Simulation summary

(100)-oriented YScCr₂O₈ surface (#119), 3.5 Å film | GGA-PBEsol | WF: 4.61 eV
(100)-oriented ScZn₂Ga₂ surface (#139), 3.9 Å film | HSE | WF: 3.89 eV
(112̄0)-oriented Ni₂AgIn₂ surface (#164), 8.6 Å film | r²SCAN | WF: 4.49 eV
Mn5FeCo6 (Cmmm), (010) surface, 6.0 Å film | HSE | WF: 3.99 eV
Ta₂Mo₃S₁₀, neutral Mo_Ta (site 2 of 2) in a sheet, 30-atom cell | r²SCAN | WF: 6.04 eV
NbCo2Al3 (P4/mmm), (110) surface, 4.0 Å film | r²SCAN | WF: 4.50 eV
Ta₂WCu, thin film exposing the (110) face, about 9 Å thick, with Pt for the outermost Cu | rev-vdW-DF2 | WF: 5.08 eV
(110)-oriented La₂AsTe surface (#123), 6.3 Å film | vdW-DF2 | WF: 3.30 eV